Simulation summary

Within r²SCAN, an O atom (bonded to 1 In and 2 Ga; 3.59 Å from the defect) at an O vacancy (charge 0; the missing O was bonded to 3 In; nearest metals In at 1.6 Å, In at 2.0 Å, In at 2.2 Å, Ga at 3.0 Å and Zn at 3.2 Å) in amorphous In-Ga-Zn oxide (In:Ga:Zn = 4:2:3) (remark: not checked against measurements; a learned potential made the glass; with the core hole its sign may differ) is found to have an initial-state oxygen 1s core-electron binding energy minus its mean value in the film without defects of 0.19 eV and an O 1s binding energy shift without final-state effects, relative to the same atom in the absence of the defect of -0.03 eV.
Within r²SCAN, an O atom (bonded to 1 In, 1 Ga and 2 Zn; 3.34 Å from the defect) at an O vacancy (charge +2; the missing O was bonded to 2 In and 1 Ga; nearest metals Ga at 2.4 Å, In at 2.5 Å, In at 2.5 Å, Ga at 3.0 Å and Zn at 3.1 Å) in glassy InGaZnO4 (remark: not checked against measurements; a learned potential made the glass; without the cell's charged background, about 0.2 eV higher per unit of positive charge; with the core hole its sign may differ) is found to have an initial-state oxygen 1s core-electron binding energy minus its mean value in the film without defects of 0.13 eV and an O 1s binding energy shift without final-state effects, relative to the same atom in the absence of the defect of 0.11 eV.
Within r²SCAN, an O atom (bonded to 2 In and 1 Ga; to 3 In and 1 Ga without the defect; 3.88 Å from the defect) at interstitial H (charge -1; as a hydroxyl; nearest metals Zn at 2.4 Å, Zn at 2.5 Å, Ga at 2.5 Å, Zn at 2.8 Å and In at 3.1 Å) in amorphous phase of In-Ga-Zn-O with 1:3:2 cation stoichiometry (remark: not checked against measurements; a learned potential made the glass; metals trap two of the electrons, and in HSE06 such forms are almost never as stable as charge +1; includes a lasting rearrangement of the glass; without the cell's charged background, about 0.2 eV higher per unit of positive charge; with the core hole its sign may differ) is found to have an initial-state oxygen 1s core-electron binding energy minus its mean value in the film without defects of 0.08 eV and an O 1s binding energy shift without final-state effects, relative to the same atom in the absence of the defect of -0.12 eV.
An O atom (bonded to 2 In, 1 Ga and 1 Zn; 3.11 Å from the defect) at an O vacancy (charge 0; the missing O was bonded to 3 In and 1 Ga; nearest metals Ga at 1.6 Å, In at 1.9 Å, In at 2.4 Å, In at 2.4 Å and Ga at 3.5 Å) in amorphous phase of In-Ga-Zn-O with 2:1:2 cation stoichiometry was studied in r²SCAN (remark: not checked against measurements; a learned potential made the glass; with the core hole its sign may differ), where its initial-state oxygen 1s core-electron binding energy minus its mean value in the film without defects equals 0.23 eV and its O 1s binding energy shift without final-state effects, relative to the same atom in the absence of the defect equals -0.18 eV.